GGA-PBEsol predicts that NaTl-type LiAl (+2% equibiaxial strain in (111)) has a lattice constant a of 6.396 Å, a density of 1.723 g/cm³, a mean distance to the nearest neighbour of 2.721 Å, a shortest distance from Al to its first shell of neighbours of 2.728 Å, a longest distance from Al to its first shell of neighbours of 2.783 Å and a strain normal to the (111) plane of -0.446 %. Experiment gives unstrained LiAl (δ, cubic, Fd-3m) a density of 1.725 g/cm³. Experiment gives unstrained LiAl (δ, cubic, Fd-3m) a = 6.37 Å.